formula & symmetry & system & theory & remark & phonon thermal conductivity at 300 K with the defect's mass mismatch but unchanged force constants [W m-1 K-1] \\
\hline
3C-SiC & F-43m & Ga on C's site, charge +1, 2 unpaired electrons, no free-carrier scattering, 1e20 defects/cm³ & HSE06 (partly with r2SCAN force constants) + T-matrix and Boltzmann transport & the same calculation in r2SCAN missed its lab check on dopants that give free carriers; leaves out scattering by the defect's spin or reorientation; may not be converged in the phonon mesh; rough, as its electronic state depends on the k-points & 251 \\